According to r2SCAN on HSE06 geometries, a vacancy of Si next to interstitial Li in α-quartz SiO2 in P3221 (charge -2, spin 1/2, about C1 symmetry, nucleus: O with 1 Si at 1.60 Å and 1 Li at 1.89 Å, with the most spin) (remark: HSE06, which gave the structure, may spread the hole too far) has an eQV_zz/h at the ¹⁷O nucleus of -9.52 MHz and a spin-up minus spin-down electron count in the atom's Voronoi cell of 0.596 electrons.
According to r2SCAN on HSE06 geometries, the Mo$_\text{i}$ defect in monoclinic hafnium oxide (charge -1, spin 1/2, about C1 symmetry, nucleus: O with 3 Hf at 2.12 to 2.14 Å and 1 Mo at 2.14 Å, 2.14 Å from the atom with the most spin) has an eQV_zz/h at the ¹⁷O nucleus of -1.84 MHz and a spin-up minus spin-down electron count in the atom's Voronoi cell of 0.044 electrons.
At the r2SCAN on HSE06 geometries level, the Cu$_\text{i}$ defect in alpha-alumina in R-3c (charge +3, spin 1, about S6 symmetry, nucleus: O with 4 Al at 1.84 to 2.01 Å, 4.6 Å from the atom with the most spin, mean of 6 alike) shows an eQV_zz/h at the ¹⁷O nucleus of 2.27 MHz and a spin-up minus spin-down electron count in the atom's Voronoi cell of 0.009 electrons.
At the DD-PBE0 on HSE06 geometries level, a nearest-neighbor O$_\text{i}$–Hf$_\text{In}$ pair in InGaZnO$_{4}$ (IGZO) in P2/m (Ga and Zn ordered in rows, charge +2, spin 1/2, on the In site with 6 O at a mean 2.19 Å, about Cs symmetry, nucleus: O with 1 O at 1.32 Å, 1 Ga at 2.22 Å and 1 Hf at 2.30 Å, part of the defect and with the most spin) (remark: the sign means little, as η is near 1) shows an eQV_zz/h at the ¹⁷O nucleus of 13.5 MHz.